First-principles data

Task: estimate the PET-OMat-S (machine-learned potential) result for BaSb$_2$ [Cmmm, #65].
Answer: relative energy vs. the P21/m polymorph 80.16 meV/atom